First-principles data

Formula & Space group & Case & measured & Theory & Remark & VBM depth below vacuum [eV] \\
\hline
CoSbS & P213 & (110) surface, ending in 2 Sb over CoSbS, from the bulk band edges & - & r2SCAN meta-GGA & - & 4.90 \\
Ca5Ga2Sb6(010) slab & Pbam & outermost layer Sb, subsurface Sb and Ca, from the bulk band edges & - & r²SCAN+rVV10 & - & 3.90 \\
BaYAgSe3(001) slab & P2_1/m & outermost layer Se, subsurface YSe, from the bulk band edges & - & HSE06 hybrid DFT & - & 5.47 \\
ordered In0.5Ga0.5N(100) slab & Pmc2_1 & outermost layer GaN, subsurface InN, from the bulk band edges & - & r2SCAN meta-GGA & - & 6.11 \\
C7H8CuIN2O(010) slab & P-1 & outermost layer H (out of CH), subsurface 2 H, C, H, CO, C, CNH2, C, C (out of CH) and CH, from the bulk band edges & - & r²SCAN+rVV10 & - & 3.87 \\
Sr3Ge2B6O16(010) slab & P-1 & outermost layer Sr, subsurface O, from the bulk band edges & - & HSE06 hybrid DFT & - & 6.79 \\
Mg2Sn2As3P(001) slab & C2 & outermost layer a half layer of As, subsurface Mg, from the bulk band edges & - & HSE06 hybrid DFT & - & 4.99 \\
ordered Sr0.8Ca0.2Te(110) slab & I4/mmm & outermost layer Sr4CaTe5, subsurface Sr4CaTe5, from the bulk band edges & - & r²SCAN+rVV10 & - & 4.67 \\
ternary skutterudite Rh2Ge3Se3(11-20) slab & R-3 & outermost layer a half layer of Rh4Ge2Se2, subsurface Ge2Se2, from the bulk band edges & - & r2SCAN meta-GGA & - & 4.61 \\
Rb2UF6(021) slab & Cmcm & outermost layer F, subsurface Rb and 2 F, from the bulk band edges & - & r²SCAN+U & - & 4.55 \\
C2H10AlB5N2O10(100) slab & Pc & outermost layer H, subsurface OH2, from the bulk band edges & - & r²SCAN+rVV10 & - & 6.47 \\
In3AsSe2S(110) slab & Pmn2_1 & outermost layer S, subsurface InSe, from the bulk band edges & - & HSE06 hybrid DFT & - & 6.00 \\
NiV2O6 & P-1 & (11-1) surface, ending in 3 O over Ni, from the bulk band edges & - & HSE06 hybrid DFT & - & 8.26 \\
AuIn5Te8(001) slab & C2 & outermost layer Te, subsurface AuIn, from the bulk band edges & - & HSE06 hybrid DFT & - & 5.56 \\
Ag2Te4O11 & P-1 & (010) surface, ending in 2 O over O, from the bulk band edges & - & r2SCAN meta-GGA & - & 6.30 \\
BiSbSe3(001) slab & Pnma & outermost layer Se, subsurface Sb, from the bulk band edges & - & HSE06 hybrid DFT & - & 5.73 \\
Cu2InAlSeS3(10-1) slab & P1 & outermost layer S, subsurface In, S and Al, from the bulk band edges & - & HSE06 hybrid DFT & - & 6.00 \\
CaZnO2(010) slab & Pna2_1 & outermost layer O, subsurface CaZn, O, O and CaZnO, from the bulk band edges & - & r2SCAN meta-GGA & - & 4.93 \\
Hg2BeTe3(100) slab & Cmc2_1 & outermost layer Hg, subsurface Te, from the bulk band edges & - & HSE06 hybrid DFT & - & 5.27 \\
Rb3SmP2S8(10-1) slab & P2_1 & outermost layer Rb, subsurface S, from the bulk band edges & - & HSE06 hybrid DFT & 4f levels left out & 4.81 \\
TiSn2O4(110) slab & P4_2/mbc & outermost layer Sn, subsurface O, from the bulk band edges & - & HSE06 hybrid DFT & - & 4.96 \\
MoO3 & R3c & (11-20) surface, ending in half a plane of O over half a plane of O and O, from the bulk band edges & MoO3 (Pnma): ionisation energy = 9.5 eV & r2SCAN meta-GGA & - & 8.96 \\
Gd5Y11O24 & P1 & (01-1) surface, ending in Y3O3 over GdO3, from the bulk band edges & - & HSE06 hybrid DFT & - & 5.66 \\
Y2P4O13 & C2221 & (110) surface, ending in O (out of YPO2) over O, YPO (out of YPO2) and O, from the bulk band edges & - & r2SCAN meta-GGA & - & 8.58 \\